{"formula": "VSn2S6", "sg": "#164", "case": "+3% uniaxial strain along [0001], other dimensions held", "xc": "rev-vdW-DF2", "mean nearest-neighbour distance [Å]": 2.522, "d_min(Sn–first shell) [Å]": 2.564, "longest Sn bond length in the first coordination shell [Å]": 2.564}
{"formula": "Hg4STe2Se", "sg": "#25", "case": "on the lattice of Cd4STe2Se", "xc": "r2SCAN", "mean nearest-neighbour distance [Å]": 2.667, "average distance from the Hg site to its 4 nearest neighbors [Å]": 2.724}
{"formula": "hexagonal barium titanate", "sg": "#194", "case": "+6.75% shear strain between [0001] and [1-100]", "xc": "PBE", "mean nearest-neighbour distance [Å]": 2.109, "d_min(Ba–first shell) [Å]": 2.706, "longest Ba bond length in the first coordination shell [Å]": 3.079}
{"formula": "VMnCoAl", "sg": "F-43m", "case": "on the lattice of NbMnCoAl", "xc": "PBE", "mean nearest-neighbour distance [Å]": 2.573, "average distance from the V site to its 8 nearest neighbors [Å]": 2.573}